DFT results

PET-OMat-S (machine-learned potential) gives CGeSi₂ in P4̄m2 (remark: doubtful: the cell and its end members may not have kept one structure) a mixing energy relative to SiGe and SiC in the F4̄3m structure of 405.1 meV per atom. r²SCAN gives the (110) face of zinc blende GaSb in F4̄3m (thickness t = 8.6 Å) (remark: doubtful: it includes the strain energy of another functional's geometry) a surface energy per unit area of 0.56 J/m². LDA predicts that the (10-10) surface of Re3Co in P63/mmc (9.2 Å film) has a surface energy per unit area of 3.76 J/m². r²SCAN predicts that the (100) face of D022 Ni₃V in I4/mmm (thickness t = 5.3 Å) has a DOS near EF (about ±0.2 eV) of 1.361 states/eV per atom.